Computed values

[CaF(OH)(H₂O)₅](aq), capped trigonal prismatic, singlet by B3LYP-D4/C-PCM with 12 explicit outer waters -> mean distance from calcium to the coordinated fluorine atoms 2.306 Å, average Ca–OH bond length 2.315 Å, ⟨r(Ca–OH2)⟩ 2.509 Å, H-bond count with outer waters (solute as donor) 10, nHB accepted from outer-shell waters 8